{"formula": "fluorine-terminated rutile SnO2(110) at 9.3 F nm⁻²", "case": "reaction Sn* + 4 F* + 4 HI(g) → Sn vacancy + SnI4(g) + 4 HF(g) at a top Sn atom (originally bonded to 5 O and 1 F), 1.29 nm² surface cell", "xc": "r2SCAN+rVV10", "remark": "this method missed its lab check on which materials etch; sensitive to the slab's thickness", "overall ΔE per removed atom [eV]": 3.43}
{"formula": "the reaction H2O2* → OOH* + H* on Mo(110) precovered with 2.3 (EtCp) per nm²", "case": "1.75 nm² cell", "xc": "RPBE//rev-vdW-DF2", "remark": "only an estimate, as no saddle converged; the clean surface's cell may differ in width; the clean surface's value is doubtful", "ΔE_a,app (covered − clean), with gas-phase reference states [eV]": 0.67}
{"formula": "bare Pd(111)", "case": "C atom (in CO; bonded to O, and to 3 Pd of the surface) of reacted Mo(CO)6 (split into C5MoO5 (on Pd) and CO (on Pd)), coverage 0.95 per nm²", "xc": "r2SCAN+rVV10", "remark": "other products may be lower", "bond distance R(C–O) [Å]": 1.17, "minimum C–Pd bond distance to the substrate [Å]": 2.01, "maximum C–Pd bond distance to the substrate [Å]": 2.19, "Δz above the uppermost heavy atom of the adsorbate-free surface [Å]": 1.4}
{"formula": "pristine GaN(10-10)", "case": "O atom (bonded to 3 Ga of the surface) of reacted W(CO)6 (split into C6O5W (on Ga and N) and O (on Ga)), surface coverage 1.01 nm⁻²", "xc": "r2SCAN+rVV10", "remark": "other products may be lower", "minimum O–Ga bond distance to the substrate [Å]": 1.88, "maximum O–Ga bond distance to the substrate [Å]": 1.91, "Δz above the uppermost heavy atom of the adsorbate-free surface [Å]": -0.2}
{"formula": "m-zirconium(IV) oxide", "case": "Mn_Zr defect, spin state with total moment 3 μB for defect charge 0 and 4 μB for defect charge -1", "xc": "r2SCAN + one-dimensional multiphonon theory with HSE06 coupling", "remark": "from an extrapolated curve; depends on where the coupling is taken; such values missed their lab check badly, and real capture can be far faster", "σ_n (direct multiphonon, 300 K, q = 0) [cm²]": 4.9e-18}
{"formula": "H2O2 adsorbed on the (111) surface of Ir precovered with 2.5 Me-amd per nm²", "case": "1.61 nm² cell, Me-amd: N,N'-dimethylacetamidinate", "xc": "RPBE//rev-vdW-DF2", "remark": "the same calculation in rev-vdW-DF2 missed its lab check on clean surfaces", "E_ad (negative = bound) [eV]": -0.42}
{"formula": "reaction Ni(dmap)2* → Ni(CH3N(CH3)CH2C(CH3)O)(dmap)* + H* on Al/Ni-terminated NiAl(110) precovered with 11.0 H per nm²", "case": "1.64 nm² cell, dmap: 1-dimethylamino-2-propoxide", "xc": "optB88-vdW//rev-vdW-DF2", "remark": "the same calculation in rev-vdW-DF2 missed its lab check on clean surfaces' barriers; the saddle has no imaginary mode on a rigid slab", "energy barrier for the surface reaction from the adsorbed initial state [eV]": 1.66, "ΔE_a,app (covered − clean), with gas-phase reference states [eV]": 0.24}
{"formula": "reaction AlI3* → AlI2* + I* on Al-terminated γ-TiAl(110) precovered with 17.5 F per nm²", "case": "surface cell area 1.37 nm²", "xc": "r2SCAN+rVV10//rev-vdW-DF2", "remark": "the same calculation in rev-vdW-DF2 missed its lab check on clean surfaces' barriers; the layer has a lower arrangement that the search missed; the surface itself rearranges; the layer rearranges into a lower form than its reference; the search may have missed a lower arrangement of the layer; may include a further rebuilding of the surface; the path may rise further; any barrier to entering the layer is left out; only an estimate, as no saddle converged; the slab's lower magnetic state isn't used", "transition-state energy referenced to the vapour-phase reactant [eV]": -0.93}
{"formula": "HfO2:K (Pca2₁, 6.25% cation-site substitution, 4.69% of O sites vacant for charge balance)", "case": "σ = 0, single SQS configuration, Hf30K2O61", "xc": "r2SCAN+rVV10", "remark": "the polar phase is strongly distorted", "theoretical density [g/cm3]": 9.946, "effective frequency of the polar phonons [cm^-1]": 290}
{"formula": "hafnium zirconate", "sg": "Pc", "case": "V_O–La_Zr center, polar orthorhombic phase, Hf and Zr in alternate (001) planes, charge 0, spin 1/2, on the O site with 1 Hf and 2 Zr at a mean 2.11 Å, about C1 symmetry, nucleus: O with 2 Zr at 2.13 to 2.27 Å and 2 Hf at 2.14 to 2.17 Å, 2.17 Å from the atom with the most spin", "xc": "DD-PBE0 on HSE06 geometries", "¹⁷O isotropic hyperfine coupling constant [MHz]": -9.71, "anisotropic part b of the ¹⁷O hyperfine interaction (A∥ = a_iso + 2b) [MHz]": -1.07, "e²qQ/h for ¹⁷O [MHz]": -1.49, "local spin population from Voronoi analysis [electrons]": 0.008}
{"formula": "the reaction AlH(CH3)2* → Al(CH3)2* + H* on Al-terminated Al3Ti(110) precovered with 3.6 CH3CH(CH3)O per nm²", "case": "1.4 nm² cell", "xc": "rev-vdW-DF2", "remark": "this method missed its lab check on clean surfaces' barriers; the layer rearranges into a higher form than its reference, and a lower one may exist; the barrier may be too low, as DFT didn't follow the whole path; it binds differently on the clean surface", "ΔE_a,app (covered − clean), with gas-phase reference states [eV]": 1.19}
{"formula": "2H-WSe2 (P63/mmc) with Br on 6.25% of the Se sites (2.0×10²¹ cm⁻³)", "case": "bulk layered crystal, periodic array of neutral dopants, at the undoped r2SCAN+rVV10 lattice, no spin-orbit coupling", "xc": "TASK on r2SCAN+rVV10 geometries", "remark": "not checked against measurements", "E_F − E_C (rigid-band approximation, undoped host at the same electron concentration) [eV]": 0.233, "Fermi-level density of states N(E_F) for the same number of electrons in rigid host bands [per eV per cm³]": 1.5e+22}
{"formula": "zircon-type ZrSiO4", "case": "P_Si–P_Si center, charge +1, spin 1/2, about Cs symmetry, nucleus: Si with 4 O at 1.61 to 1.63 Å, 3.65 Å from the atom with the most spin, mean of 2 alike", "xc": "HSE06 hybrid DFT", "remark": "this charge is never the stable one", "local spin population from Voronoi analysis [electrons]": 0.005, "spin-up minus spin-down p occupation in the atom's PAW sphere [electrons]": 0.002, "integrated d spin density inside the atomic PAW sphere [electrons]": 0.002}
{"formula": "Mo(110)/w-Al0.67Sc0.33N(0001)/Mo(110) capacitor in short circuit", "case": "8 cation planes thick, ordered alloy with zigzag chains of the rarer cation, bcc Mo strained to fit the film, abrupt single-domain model, with 1 N removed and 1 O added for each outermost cation at its top interface, polarized toward the top interface", "xc": "r2SCAN+rVV10", "remark": "not checked against measurements", "out-of-plane polarization ratio P_mid-film/P_bulk [%]": 99}
{"formula": "amorphous In-Ga-Zn-O (In:Ga:Zn = 3:1:1)", "case": "O atom (bonded to 3 In and 1 Zn; 3.61 Å from the defect) at an O vacancy holding one H (charge +1; as H on metal; the missing O was bonded to 2 In, 1 Ga and 1 Zn; nearest metals Ga at 1.8 Å, Zn at 2.3 Å, In at 2.6 Å, In at 2.9 Å and In at 3.1 Å)", "xc": "r2SCAN meta-GGA", "remark": "such values missed their lab check; a learned potential made the glass", "¹⁷O quadrupolar coupling constant C_Q [MHz]": 2.27, "EFG asymmetry parameter η": 0.69}
{"formula": "gaseous Co(NH2)(iPr-amd)", "case": "name: amido(N,N'-diisopropylacetamidinato)cobalt", "xc": "binary-encounter-Bethe (BEB) theory on G0W0 levels//ωB97X-D3(BJ)", "remark": "not checked against measurements", "peak value of the total electron ionisation cross-section Q_ion [Å²]": 33.6, "electron energy at the ionization cross section maximum [eV]": 80}